Computed values

When B for Si in plane 2 (site 2, with 1 Ti and 4 Si as neighbours) at a contact of amorphous Ti0.50Si0.50 on Si, sample 26 is calculated with a tunnelling model on HSE06 + SOC, the log10 of the contact resistivity in Ω cm² is -8.31.
When the P-for-Si substitution in layer 1 of a-Ti0.50Si0.50/Si interface sample 7 (site 3, NN: 4 Ti + 2 Si) is calculated with a tunnelling model on HSE06 + SOC, the log10 of the contact resistivity in Ω cm² is -9.07.
We ran a tunnelling model on HSE06 + SOC on B for Ge in the film (site 5, with 2 Ti, 2 Ge and 2 Si as neighbours) at a contact of amorphous Ti0.50(Si,Ge)0.50 on Si0.5Ge0.5, wide sample 9 and found that its log10 of the contact resistivity in Ω cm² is -8.95.
We ran a tunnelling model on HSE06 + SOC on arsenic substituted for germanium on the film side of the interface between amorphous Ti0.33(Si,Ge)0.67 and the Si0.5Ge0.5 substrate (sample 2, site 1, surrounded by 1 Ti and 4 Ge) and found that its log10 of the contact resistivity in Ω cm² is -8.66.
We ran a tunnelling model on HSE06 + SOC on sample 17 of the Si0.5Ge0.5/amorphous Ti0.50(Si,Ge)0.50 junction with Ge replaced by C at site 1 of the film (neighbour shell of 3 Ge and 1 Si) and found that its log10 of the contact resistivity in Ω cm² is -8.99.
When substitutional Al on Si site 2 of plane 2, with 4 Si nearest neighbors, in sample 4 of an amorphous Ti0.33Si0.67 contact to Si is calculated with a tunnelling model on HSE06 + SOC, the log10 of the contact resistivity in Ω cm² is -9.20.
When S for Si in plane 4 (site 8, with 4 Si as neighbours) at a contact of amorphous Ti0.50Si0.50 on Si, wide sample 7 is calculated with a tunnelling model on HSE06 + SOC, the log10 of the contact resistivity in Ω cm² is -9.35.
We ran a tunnelling model on r²SCAN (VASP, relaxed) on substitutional In on Si site 1 of plane 4, with 4 Si nearest neighbors, in sample 11 of an amorphous Ti0.50Si0.50 contact to Si and found that its log10 of the contact resistivity in Ω cm² is -9.22.